{"compound": "TaCo", "space_group": "Cmcm", "system": "(110) surface, 8.5 Å film", "method": "DFT (PBEsol)", "work function φ [eV]": 4.23}
{"compound": "Mg6PtGa2(10-10)", "space_group": "P-62m, hexagonal", "system": "film 20.1 angstroms in thickness", "method": "r2SCAN meta-GGA", "work function φ [eV]": 3.91}
{"compound": "MgAu2Sn(110)", "space_group": "Fm-3m, cubic", "system": "film 7.1 angstroms in thickness", "method": "DFT (PBEsol)", "work function φ [eV]": 4.38}
{"compound": "La7Bi3N2", "space_group": "Cmmm", "system": "(100) surface, 7.7 Å film", "method": "r2SCAN+D4+SOC", "work function φ [eV]": 2.64}
{"compound": "Mg3IrGa3Ge2", "space_group": "P-62m", "system": "(10-10) surface, 17.7 Å film", "method": "MGGAC", "work function φ [eV]": 4.07}
{"compound": "tetragonal GeP(110)", "system": "film 5.0 angstroms in thickness", "method": "r2SCAN+D3(BJ)", "work function φ [eV]": 5.03}
{"compound": "MgZr", "system": "film with its surfaces parallel to the (001) planes, parent-cubic {100} orientation, thickness of about 10 Å, with replacement of the outermost magnesium by cadmium", "method": "HSE06 hybrid DFT", "work function φ [eV]": 3.53}
{"compound": "Y2CoAl4Ge2", "system": "film with its surfaces parallel to the (001) planes, ~10 Å thick, indexed on the ordered crystal's axes", "method": "r2SCAN meta-GGA", "work function φ [eV]": 2.64}
{"compound": "MgPdGa(100)", "space_group": "Pnma, orthorhombic", "system": "film 8.7 angstroms in thickness", "method": "r2SCAN+rVV10+SOC", "work function φ [eV]": 3.71}
{"compound": "Sc3Zr2Co2", "system": "(001) film, about 15 Å thick (on the ordered crystal's own axes)", "method": "DFT (PBEsol)", "work function φ [eV]": 2.78}
{"compound": "AgCu(001)", "space_group": "Cmmm, orthorhombic", "system": "film 12.4 angstroms in thickness", "method": "DFT (PBEsol)", "work function φ [eV]": 4.27}
{"compound": "Y3RhNi(010)", "space_group": "P21/m, monoclinic", "system": "film 3.9 angstroms in thickness", "method": "r2SCAN+rVV10", "work function φ [eV]": 2.86}